[rev-vdW-DF2] SiHCH3 adsorbed on W(110) (remark: some starts fell apart, so it may be short-lived): closest Si(ads)–W(surf) contact = 2.48 Å, closest H(ads)–W(surf) contact = 1.82 Å, C-H bond length of the adsorbed species = 1.10 Å, C-Si bond length of the adsorbed species = 1.88 Å, Si-H bond length of the adsorbed species = 1.75 Å